DFT results

Crystal; Space group; System; Method; Remark; Result
NbMoSe₃Te; P3m1; (0001) biaxial strain, ε = -3%; r2SCAN+D3(BJ); -; strain normal to the (0001) plane 1.454 %
In₂PdNi; P4/mmm; +2.25% shear deformation between [001] and [100]; DFT-PBEsol; without LO-TO splitting; highest zone-center phonon frequency 197 cm⁻¹
Pb₇ZnTe₈; Pmmm; -; GFN1-xTB (tight binding); without LO-TO splitting; highest zone-center phonon frequency 163 cm⁻¹
NbMo₅; Cmmm; -; WC; -; lowest optical phonon at the zone centre (negative if imaginary) 163.4 cm⁻¹
ZrSiC₂; P6₃mc; -; PET-OMAD-S (machine-learned potential); -; bulk modulus 158 GPa
Na2CuAs; Cmcm; +2% uniaxial strain along [001], other dimensions held; DFT-HSE06; without LO-TO splitting; highest zone-center phonon frequency 282 cm⁻¹
K2RbBiF6; R3; +2% biaxial strain in the (11-20) plane; DFT-HSE06; -; calculated smallest direct gap 6.268 eV
LaGaSe₂; P2₁; -; HISS+SOC; -; mean electron effective mass 0.36 electron masses